{"formula": "MgTiCuZn", "sg": "F-43m", "case": "+3% biaxial strain in the (110) plane, other dimensions held", "xc": "PBEsol", "lowest optical phonon at the zone centre (negative if imaginary) [cm⁻¹]": 100.3}
{"formula": "LiZrRuSb", "sg": "F-43m", "xc": "PET-OMAD-S (machine-learned potential)", "remark": "without LO-TO splitting", "top optical phonon [cm-1]": 372}
{"formula": "CsRbPtH2", "sg": "R3m", "xc": "PBEsol", "mean electron mass [m_e]": 0.69}
{"formula": "LiYS2", "sg": "P-3m1", "xc": "PET-OMAD-S (machine-learned potential)", "energy of formation [eV/atom]": -1.86}
{"formula": "CmPt2", "sg": "Fd-3m", "xc": "optPBE-vdW", "volume [Å³/atom]": 19.5}
{"formula": "Fr2AsOClF4", "sg": "I4mm", "xc": "r2SCAN", "highest zone-centre vibration of the computed cell [cm⁻¹]": 891.5}
{"formula": "Al5Bi2AsSb2", "sg": "R3m", "xc": "HSE06", "energy of formation [eV/atom]": -0.21}
{"formula": "K2HgSiS4", "sg": "I-42m", "xc": "PET-OMat-S (machine-learned potential)", "remark": "without LO-TO splitting", "top optical phonon [cm-1]": 494}
{"formula": "MoGeO2", "sg": "C2/m", "case": "on the lattice of MoSnO2", "xc": "r²SCAN+rVV10", "calculated band gap [eV]": 0.00}
{"formula": "CeAu2Cd", "sg": "Fm-3m", "xc": "rev-vdW-DF2", "density of states within about 0.2 eV of the Fermi level [states/eV per atom]": 2.042, "mean Fermi velocity [10⁵ m/s]": 1.945, "spin polarisation near the Fermi level [%]": 49.52, "largest spin moment on one atom [μB]": 0.498}
{"formula": "Li2ThGeS4", "sg": "P2/m", "xc": "PBEsol", "transverse speed of sound in a polycrystal [km/s]": 2.391, "elastic Debye temperature [K]": 291.2}
{"formula": "Ba2Sb2S5", "sg": "P21/c", "xc": "DD-PBE0", "calculated band gap [eV]": 2.17}